Relaxed structures from a DFT study of the step O-H* + AlEt3 → O-AlEt2* + C2H6 on hydroxylated monoclinic HfO2(-111), with 2.3 terminal OH and 2.3 bridging OH per nm²

They can include metastable forms, forms that only their symmetry keeps from distorting, and reference structures, such as a clean host or a free molecule. Many lattices were held, and may come from another functional. Learned potentials proposed many of the starting structures, and made any amorphous part.

A slab (1 Al, 4 C, 21 H, 36 Hf and 78 O atoms), relaxed in r2SCAN+rVV10 with the first 45 atoms held:
140
Lattice="11.8704 0 0 -4.9449 11.0328 0 0 0 24" pbc="T T F"
H 5.751 0.775 4.754
H 0.148 4.439 4.75
H 6.411 8.122 4.751
O 6.536 0.742 5.306
O 0.933 4.409 5.303
O 7.196 8.091 5.304
H 7.313 2.317 5.539
H 1.708 5.995 5.537
H -3.897 9.674 5.537
O 7.827 3.063 5.944
O 2.221 6.74 5.943
O -3.384 10.418 5.944
O 10.59 0.437 6.467
O 4.985 4.115 6.467
O -0.62 7.793 6.467
O 4.18 0.523 6.641
O -1.425 4.201 6.641
O 4.84 7.878 6.641
Hf 9.5 2.307 7.013
Hf 3.895 5.984 7.013
Hf -1.71 9.662 7.013
O 1.743 1.992 7.059
O 8.008 5.67 7.058
O 2.403 9.348 7.057
Hf 6.26 0.164 7.235
Hf 3.756 2.563 7.218
Hf 0.655 3.841 7.234
Hf -1.849 6.241 7.217
Hf 6.92 7.519 7.234
Hf 4.416 9.918 7.217
O 8.253 0.694 7.278
O 2.648 4.372 7.278
O -2.957 8.05 7.277
Hf 0.508 0.409 7.537
Hf 6.774 4.087 7.537
Hf 1.168 7.764 7.537
O 5.817 2.115 7.938
O 0.213 5.793 7.937
O 6.478 9.47 7.937
O -0.555 2.245 8.128
O 5.71 5.923 8.128
O 0.105 9.6 8.128
O 8.502 3.201 8.479
O 2.897 6.879 8.478
O -2.708 10.556 8.478
O 3.704 2.771 9.187
O -1.906 6.446 9.183
O 4.36 10.119 9.185
O 6.614 0.162 9.537
O 1.007 3.825 9.536
O 7.271 7.505 9.53
O 0.204 0.297 9.687
O 6.473 3.973 9.69
O 0.864 7.655 9.688
Hf 5.485 1.982 10.045
Hf -0.112 5.659 10.042
Hf 6.155 9.332 10.042
O 4.221 0.415 10.349
Hf -0.271 2.277 10.288
Hf 5.996 5.957 10.292
Hf 0.391 9.64 10.301
O 9.614 1.685 10.424
O -1.383 4.091 10.355
O 4.021 5.359 10.428
O 4.886 7.768 10.367
O -1.582 9.037 10.432
Hf 8.514 3.503 10.495
Hf 2.904 7.176 10.504
Hf -2.696 10.847 10.507
Hf 8.362 0.108 10.731
Hf 2.757 3.796 10.737
Hf -2.851 7.473 10.732
O 1.766 1.794 11.099
O 8.033 5.479 11.098
O 2.422 9.157 11.094
O 1.631 5.629 11.245
O -3.974 9.302 11.249
O 7.23 1.953 11.282
O 4.553 2.992 11.61
O -1.063 6.68 11.589
O 5.211 10.363 11.589
O -0.294 2.53 12.316
O 5.986 6.209 12.323
O 0.38 9.939 12.329
O 8.804 3.536 12.653
O 3.196 7.198 12.663
O -2.405 10.867 12.676
O 2.418 3.668 12.822
O -3.181 7.336 12.83
O 3.098 11.022 12.829
Hf 1.461 1.678 13.24
Hf 7.732 5.372 13.257
Hf 2.109 9.047 13.264
Hf 7.595 1.947 13.482
O -0.015 5.068 13.479
Hf 1.983 5.607 13.539
O 6.252 8.749 13.474
Hf -3.618 9.286 13.547
O 5.618 1.411 13.602
Hf 4.483 3.22 13.58
Hf -1.116 6.888 13.554
Hf 5.154 10.558 13.554
O 0.233 0.095 13.749
O 0.893 7.434 13.716
Hf -1.257 3.477 13.78
O 6.521 3.775 13.753
Hf 4.999 7.151 13.779
Hf -0.589 10.816 13.853
O 9.636 1.587 14.158
O 4.056 5.25 14.152
O -1.554 8.914 14.16
O 3.241 1.676 14.256
O -2.344 5.337 14.319
O 3.925 9.011 14.306
O 0.414 2.716 14.833
O 6.682 6.4 14.839
O 1.118 10.007 14.793
H 0.933 3.466 15.232
H 7.193 7.154 15.241
O 7.439 1.369 15.55
O 1.698 5.013 15.468
O 7.95 8.705 15.475
H 8.345 1.363 15.886
H 2.491 4.972 16.01
H -3.137 8.67 16.032
H 5.108 2.738 16.052
H 3.76 0.381 16.203
Al 1.509 10.998 16.219
H 4.601 10.353 16.503
C 4.665 0.697 16.758
C 4.629 2.224 16.904
H 3.618 2.629 17.021
H 2.615 9.051 17.412
C 2.686 10.139 17.55
C 4.163 10.554 17.491
H 4.474 0.244 17.742
H 9.246 0.591 17.697
H 5.219 2.545 17.768
H 4.793 10.02 18.211
H 2.308 10.319 18.566

A slab (1 Al, 4 C, 21 H, 36 Hf and 78 O atoms), relaxed in rev-vdW-DF2 with the first 45 atoms held:
140
Lattice="11.8704 0 0 -4.9449 11.0328 0 0 0 24" pbc="T T F"
H 5.751 0.775 4.754
H 0.148 4.439 4.75
H 6.411 8.122 4.751
O 6.536 0.742 5.306
O 0.933 4.409 5.303
O 7.196 8.091 5.304
H 7.313 2.317 5.539
H 1.708 5.995 5.537
H -3.897 9.674 5.537
O 7.827 3.063 5.944
O 2.221 6.74 5.943
O -3.384 10.418 5.944
O 10.59 0.437 6.467
O 4.985 4.115 6.467
O -0.62 7.793 6.467
O 4.18 0.523 6.641
O -1.425 4.201 6.641
O 4.84 7.878 6.641
Hf 9.5 2.307 7.013
Hf 3.895 5.984 7.013
Hf -1.71 9.662 7.013
O 1.743 1.992 7.059
O 8.008 5.67 7.058
O 2.403 9.348 7.057
Hf 6.26 0.164 7.235
Hf 3.756 2.563 7.218
Hf 0.655 3.841 7.234
Hf -1.849 6.241 7.217
Hf 6.92 7.519 7.234
Hf 4.416 9.918 7.217
O 8.253 0.694 7.278
O 2.648 4.372 7.278
O -2.957 8.05 7.277
Hf 0.508 0.409 7.537
Hf 6.774 4.087 7.537
Hf 1.168 7.764 7.537
O 5.817 2.115 7.938
O 0.213 5.793 7.937
O 6.478 9.47 7.937
O -0.555 2.245 8.128
O 5.71 5.923 8.128
O 0.105 9.6 8.128
O 8.502 3.201 8.479
O 2.897 6.879 8.478
O -2.708 10.556 8.478
O 3.699 2.771 9.201
O -1.91 6.447 9.197
O 4.355 10.119 9.198
O 7.275 7.505 9.544
O 6.617 0.163 9.552
O 1.011 3.826 9.55
O 0.204 0.294 9.703
O 6.473 3.969 9.707
O 0.864 7.652 9.704
Hf 5.485 1.981 10.059
Hf -0.112 5.658 10.056
Hf 6.155 9.331 10.055
Hf -0.269 2.277 10.313
Hf 5.998 5.957 10.317
Hf 0.394 9.64 10.326
O 4.217 0.413 10.37
O 9.614 1.68 10.441
O -1.387 4.09 10.375
O 4.021 5.353 10.446
O 4.882 7.767 10.386
O -1.582 9.032 10.449
Hf 8.508 3.496 10.515
Hf 2.898 7.17 10.524
Hf -2.702 10.84 10.526
Hf 8.36 0.103 10.764
Hf 2.755 3.791 10.769
Hf -2.852 7.468 10.765
O 1.764 1.791 11.131
O 8.031 5.476 11.13
O 2.42 9.155 11.128
O 7.225 1.945 11.32
O 1.626 5.622 11.282
O -3.979 9.295 11.285
O 4.556 2.985 11.645
O -1.058 6.675 11.625
O 5.215 10.356 11.624
O -0.301 2.525 12.355
O 5.979 6.205 12.361
O 0.373 9.932 12.369
O 8.807 3.53 12.69
O 3.198 7.193 12.7
O -2.403 10.861 12.712
O 2.418 3.66 12.868
O -3.181 7.329 12.876
O 3.097 11.014 12.876
Hf 1.461 1.67 13.287
Hf 7.731 5.365 13.304
Hf 2.109 9.041 13.315
Hf 7.597 1.942 13.541
O -0.014 5.059 13.525
O 6.254 8.739 13.521
Hf 4.481 3.21 13.625
Hf 1.984 5.601 13.597
Hf -1.118 6.877 13.603
Hf -3.617 9.28 13.605
Hf 5.153 10.547 13.601
O 5.618 1.403 13.656
O 0.233 0.089 13.81
Hf -1.258 3.465 13.841
O 6.518 3.771 13.809
Hf 4.997 7.139 13.84
O 0.892 7.429 13.781
Hf -0.591 10.804 13.909
O 9.636 1.576 14.224
O 4.053 5.241 14.22
O -1.557 8.905 14.229
O 3.239 1.666 14.325
O -2.346 5.326 14.386
O 3.924 9.001 14.375
O 0.417 2.707 14.897
O 6.685 6.391 14.902
O 1.119 10.002 14.858
H 0.941 3.47 15.302
H 7.201 7.157 15.311
O 1.687 5 15.536
O 7.941 8.69 15.543
O 7.44 1.377 15.624
H 8.356 1.378 15.963
H 2.482 4.956 16.093
H -3.142 8.653 16.111
H 5.061 2.748 16.171
H 3.757 0.378 16.294
Al 1.508 10.989 16.315
H 4.626 10.269 16.607
C 4.66 0.687 16.872
C 4.624 2.214 17.043
H 3.61 2.615 17.211
H 2.597 9.024 17.523
C 2.692 10.12 17.649
C 4.18 10.507 17.592
H 9.284 0.554 17.773
H 4.462 0.211 17.853
H 5.254 2.528 17.893
H 4.796 9.976 18.338
H 2.308 10.324 18.667

A slab (1 Al, 4 C, 21 H, 36 Hf and 78 O atoms), relaxed in PBEsol with the first 45 atoms held:
140
Lattice="11.8704 0 0 -4.9449 11.0328 0 0 0 24" pbc="T T F"
H 5.751 0.775 4.754
H 0.148 4.439 4.75
H 6.411 8.122 4.751
O 6.536 0.742 5.306
O 0.933 4.409 5.303
O 7.196 8.091 5.304
H 7.313 2.317 5.539
H 1.708 5.995 5.537
H -3.897 9.674 5.537
O 7.827 3.063 5.944
O 2.221 6.74 5.943
O -3.384 10.418 5.944
O 10.59 0.437 6.467
O 4.985 4.115 6.467
O -0.62 7.793 6.467
O 4.18 0.523 6.641
O -1.425 4.201 6.641
O 4.84 7.878 6.641
Hf 9.5 2.307 7.013
Hf 3.895 5.984 7.013
Hf -1.71 9.662 7.013
O 1.743 1.992 7.059
O 8.008 5.67 7.058
O 2.403 9.348 7.057
Hf 6.26 0.164 7.235
Hf 3.756 2.563 7.218
Hf 0.655 3.841 7.234
Hf -1.849 6.241 7.217
Hf 6.92 7.519 7.234
Hf 4.416 9.918 7.217
O 8.253 0.694 7.278
O 2.648 4.372 7.278
O -2.957 8.05 7.277
Hf 0.508 0.409 7.537
Hf 6.774 4.087 7.537
Hf 1.168 7.764 7.537
O 5.817 2.115 7.938
O 0.213 5.793 7.937
O 6.478 9.47 7.937
O -0.555 2.245 8.128
O 5.71 5.923 8.128
O 0.105 9.6 8.128
O 8.502 3.201 8.479
O 2.897 6.879 8.478
O -2.708 10.556 8.478
O 3.704 2.773 9.187
O -1.905 6.45 9.183
O 4.361 10.125 9.185
O 6.614 0.165 9.539
O 1.007 3.829 9.536
O 7.272 7.51 9.531
O 0.207 0.297 9.685
O 6.476 3.973 9.688
O 0.867 7.657 9.687
Hf 5.486 1.977 10.039
Hf -0.113 5.655 10.036
Hf 6.153 9.329 10.036
O 4.218 0.414 10.342
Hf -0.268 2.281 10.288
O -1.386 4.091 10.347
Hf 6 5.961 10.292
Hf 0.394 9.645 10.308
O 9.617 1.687 10.432
O 4.023 5.362 10.436
O 4.882 7.768 10.355
O -1.58 9.04 10.443
Hf 8.509 3.501 10.5
Hf 2.9 7.177 10.506
Hf -2.699 10.847 10.511
Hf 8.362 0.114 10.739
Hf 2.759 3.8 10.739
Hf -2.849 7.476 10.736
O 1.759 1.795 11.102
O 8.029 5.479 11.102
O 2.418 9.16 11.099
O 7.229 1.95 11.286
O 1.631 5.628 11.25
O -3.974 9.302 11.256
O 4.554 2.986 11.604
O -1.061 6.675 11.585
O 5.211 10.359 11.587
O -0.298 2.542 12.317
O 5.986 6.226 12.321
O 0.382 9.952 12.339
O 8.802 3.536 12.661
O 3.196 7.204 12.667
O -2.402 10.872 12.683
O 2.422 3.671 12.816
O -3.175 7.34 12.826
O 3.102 11.026 12.833
Hf 1.455 1.684 13.246
Hf 7.729 5.377 13.262
Hf 2.11 9.047 13.268
Hf 7.6 1.952 13.494
O -0.013 5.076 13.492
Hf 1.987 5.61 13.531
O 6.256 8.758 13.485
Hf -3.613 9.29 13.539
O 5.621 1.418 13.626
Hf 4.482 3.221 13.571
Hf -1.118 6.886 13.55
Hf 5.153 10.557 13.552
O 0.894 7.432 13.726
O 0.235 0.095 13.76
Hf -1.252 3.478 13.791
O 6.516 3.78 13.753
Hf 5.007 7.152 13.787
Hf -0.588 10.821 13.875
O 9.635 1.587 14.177
O 4.052 5.253 14.16
O -1.558 8.917 14.173
O 3.242 1.686 14.253
O -2.342 5.342 14.316
O 3.931 9.017 14.309
O 0.424 2.734 14.827
O 6.692 6.418 14.831
O 1.122 9.994 14.801
H 0.96 3.529 15.203
H 7.222 7.216 15.211
O 1.696 4.934 15.447
O 7.95 8.621 15.453
O 7.432 1.373 15.558
H 8.353 1.339 15.891
H 2.513 4.855 15.968
H -3.112 8.553 15.989
H 5.027 2.76 16.121
H 3.663 0.408 16.159
Al 1.463 11.018 16.231
C 4.585 0.682 16.724
H 4.472 10.043 16.659
C 4.569 2.192 16.962
H 3.56 2.604 17.139
H 9.265 0.508 17.617
C 4.056 10.465 17.594
H 4.407 0.157 17.687
H 2.338 9.147 17.726
C 2.545 10.235 17.687
H 5.195 2.46 17.832
H 4.624 10 18.421
H 2.17 10.627 18.654
